DFT results

crystal & system & method & remark & soft-mode frequency along a [cm-1] & soft-mode frequency along b [cm-1] & soft-mode frequency along c [cm-1] & soft-mode share of the ionic permittivity along a & soft-mode share of the ionic permittivity along b & soft-mode share of the ionic permittivity along c \\
\hline
rutile TiO2 with 1 Dy for Ti and 1 interstitial H in 16 formula units & lowest arrangement found, stress-free, space group P1, the ideal rutile cell's axes a ≤ b & r2SCAN+rVV10 & this method missed its lab check; the rutile cell can't hold a distortion that may lower it; the cell is polar, so this may be a frozen ferroelectric's response; undoped rutile TiO2 comes out much too soft & 35 & 50 & 79 & 0.17 & 0.37 & 0.25 \\
B1 MgO with 1 of its Mg atoms replaced by Hf and 1 Mg site left vacant, in 16 formula units & lowest arrangement found, stress-free, space group I4/mmm, pseudocubic axes a ≤ b ≤ c & r2SCAN+rVV10 & this method missed its lab check & 265 & 265 & 290 & 0.15 & 0.15 & 0.41 \\
rock-salt (B1) MgO in which 2 Mg are replaced by Ge and 2 Mg are removed, per 16 formula units & lowest arrangement found, stress-free, space group P4mm, pseudocubic axes a ≤ b ≤ c & r2SCAN+rVV10 & this method missed its lab check; functionals disagree on whether it's polar; the cell is polar, so this may be a frozen ferroelectric's response & 54 & 350 & 350 & 0.93 & 0.21 & 0.21 \\
Sb-substituted anatase TiO$_{2}$ with 4 of the Ti atoms replaced and 1 removed in every 16 formula units & lowest arrangement found, stress-free, space group P1, the ideal anatase cell's axes a ≤ b & DFT-LDA & the same calculation in r2SCAN+rVV10 missed its lab check & 157 & 261 & 341 & 0.10 & 0.17 & 0.21 \\
perovskite BaTiO$_{3}$ supercell of 8 formula units with 2 O replaced by N and another 1 O removed & lowest arrangement found, stress-free, space group P1, pseudocubic axes a ≤ b ≤ c & r2SCAN+rVV10 & this method missed its lab check; the cell is polar, so this may be a frozen ferroelectric's response & 84 & 177 & 163 & 0.31 & 0.22 & 0.14 \\
Pb-alloyed BaTiO$_{3}$ perovskite with 1 Pb on the Ba sublattice per 8 formula units & stress-free, space group R3m, pseudocubic axes a ≤ b ≤ c & DFT-LDA & the same calculation in r2SCAN+rVV10 missed its lab check; the cell is polar, so this may be a frozen ferroelectric's response & 48 & 48 & 48 & 0.26 & 0.26 & 0.26 \\
BaTiO$_{3}$-based perovskite alloy with 3 Nd on the Ba sublattice and 3 Al on the Ti sublattice per 8 formula units & one quasi-random cell, stress-free, space group P1, pseudocubic axes a ≤ b ≤ c & r2SCAN+rVV10 & this method missed its lab check; the cell is polar, so this may be a frozen ferroelectric's response & 154 & 47 & 64 & 0.23 & 0.45 & 0.37 \\
Sn-alloyed SrZrO$_{3}$ perovskite with 2 Sn on the Zr sublattice per 8 formula units & one quasi-random cell, stress-free, space group P21/m, pseudocubic axes a ≤ b ≤ c & GGA-PBEsol & the same calculation in r2SCAN+rVV10 missed its lab check & 115 & 142 & 142 & 0.23 & 0.11 & 0.14 \\